First-principles data

| Crystal | Symmetry | System | Theory | Remark | Result |
|---|---|---|---|---|---|
| Mo_5 cluster on α-cristobalite SiO₂(101) with 4.9 single silanols per nm² | - | without surface reaction | rev-vdW-DF2 | the same calculation in r2SCAN+rVV10 missed its lab check; may include a change of the surface itself; rests on an intact structure that is metastable against reacting with the surface; the flat form isn't level | energy of the heaped or upright form less the flat-lying form -2.21 eV |
| InGaZnO₄ (IGZO) | P2/m | interstitial oxygen neighboring hydrogen at an interstitial site, no cation disorder, net spin moment per supercell 1 μB in charge state 0 and 0 μB in charge state -1 | r²SCAN | one charge is never the lowest (negative U); such barriers missed their lab check, and real ones can be far lower | electron capture barrier E_b (classical, CCD, initial charge state q = 0) 0.00 eV; ΔE_b for hole capture, q = -1 (classical, from potential energy curves along the configuration coordinate) 0.01 eV |